Computed values

When orthorhombic MnHf$_2$O$_5$ [Cmcm] is calculated with DFT-PBE, the density is 7.30 g/cm³, the energy above competing phases is 53 meV/atom and the cohesive energy is 6.94 eV/atom.
When tetragonal TlMn$_2$Te$_2$ [I4/mmm] is calculated with DFT-r2SCAN, the density is 6.80 g/cm³, the energy above competing phases is 94 meV/atom, the cohesive energy is 3.01 eV/atom and the states at Fermi level is 0.61 per eV per atom.
When CuCoMn2Se4 [I-4] is calculated with DFT-r2SCAN, the density is 5.08 g/cm³, the energy above competing phases is 51 meV/atom, the cohesive energy is 3.73 eV/atom and the states at Fermi level is 0.47 per eV per atom.
When orthorhombic Ba$_5$FeCr$_2$O$_8$ [Pmmm] is calculated with r2SCAN+U, the density is 5.95 g/cm³ and the energy above competing phases is 70 meV/atom.
We ran r2SCAN+D4 on rhombohedral NH$_3$Br [R3m] and found that its density is 2.56 g/cm³.
We ran r2SCAN+U on tetragonal LiFeF$_4$ [I$\bar{4}$] and found that its density is 1.59 g/cm³.
We ran DFT-PBE on orthorhombic Ca$_2$MnO$_3$Br [Cmcm] and found that its density is 4.01 g/cm³, its energy above competing phases is -27 meV/atom and its cohesive energy is 5.00 eV/atom.
We ran r2SCAN+rVV10 on WTeBr4 [I4] and found that its density is 5.32 g/cm³ and its cohesive energy is 3.19 eV/atom.